Computed values

r2SCAN+rVV10 run on α-cristobalite SiO2 (101) slab, NH2 coverage 4.9 nm⁻², etch step (*O)2SiF2 + HF(g) → (*O)SiF3 + *OH (HF breaking the Si-O back bond, with a neighbouring group of the surface as the proton's relay; once the site has reacted with 1 HF), simulation cell of 1.63 nm² (remark: not checked against measurements; the surface is metastable, as it has a lower form) finished: binding energy of the reactant to the surface (negative if bound) = -0.67 eV, product energy minus the sum of the isolated reactant energies = -0.50 eV